α-alumina, complex formed by a substitutional carbon impurity at the oxygen site and an oxygen vacancy, charge 0, atom: Al with 4 O at 1.80 to 2.15 Å and 1 C at 1.87 Å, 1.9 Å from the defect / PBEsol ΔSCF on r2SCAN geometries (remark: such values missed their lab check, which had only other elements) / Al 2p core-level shift (CLS) referenced to the ideal bulk crystal -1.25 eV